First-principles data

compound & space group & method & result \\
\hline
Cu$_2$FeGeS$_4$ & Pmn2$_1$, #31 & r2SCAN & electron effective mass along the c axis 13 m0; electron effective mass along a 13 m0; m$_e$*[010] 13 m0 \\
Mg$_3$(AsO$_4$)$_2$ & I$\bar{4}$, #82 & r2SCAN shifted to the HSE06 gap & direct absorption edge (α = 1 μm⁻¹) 5.81 eV; computed optical absorption onset relative to E$_g$ 0.37 eV; direct absorption edge (α = 10 μm⁻¹) 6.50 eV; 589 nm absorption coefficient due to k-conserving transitions 0.00 per μm; limiting efficiency of a 0.5-micrometre-thick solar cell based on the direct absorption spectrum 0.0 % \\
WPt$_9$Al$_2$ & P4/mmm, #123 & r2SCAN & average volume per atom 15 Å³/atom \\
Sc$_2$PtSi$_2$ & P4/mbm, #127 & r2SCAN & modulus of rigidity (G) 89.9 GPa; Young's modulus 223 GPa; Poisson coefficient 0.24; mass per unit volume 6.77 g cm⁻³; bulk modulus under hydrostatic loading 140 GPa; universal anisotropy factor A$_U$ 0.13 \\